DFT results

formula & space group & system & functional & ΔH$_f$ [eV per atom] \\
\hline
Ti$_5$Rh$_6$In & P$\bar{3}$m1 & - & r2SCAN+rVV10 & -0.8 \\
Nd$_2$Mn$_3$CuGe$_4$ & P$\bar{4}$m2 & - & r2SCAN & -0.6 \\
Li$_4$BaMg$_2$ & I4/mmm & - & r2SCAN+rVV10 & 0.0 \\
CeNdS$_2$ & R$\bar{3}$m & - & r2SCAN+rVV10 & -2.4 \\
K$_2$Mn$_3$F$_8$ & C2/m & - & r2SCAN+U & -3.0 \\
In$_5$P$_3$Te$_3$ & Pmm2 & - & r2SCAN+rVV10 & -0.4 \\
ordered InSe$_{0.5}$S$_{0.5}$ & P3m1 & - & r2SCAN+rVV10 & -0.5 \\
Nb$_{54}$O & P$\bar{4}$m2 & no spin & r2SCAN & -0.1 \\
Er$_2$Rh$_2$Th$_2$HfO$_{12}$ & C2/m & - & r2SCAN & -3.1 \\
V$_8$GaC$_4$ & C2/m & - & LDA & -0.5 \\
YCu$_3$Te$_3$ & R$\bar{3}$ & - & r2SCAN+rVV10 & -0.6 \\
Sr2Bi2O2S3 & C2/m & - & r2SCAN & -1.7 \\
Li$_3$NdP$_2$ & P$\bar{3}$m1 & - & HSE06 & -1.1 \\
In$_3$Se & R$\bar{3}$m & - & r2SCAN+rVV10 & -0.3 \\
CdSnGeAsP & P1 & - & r2SCAN & -0.1 \\
BaAg$_2$SiS$_4$ & I$\bar{4}$2m & - & r2SCAN & -1.1 \\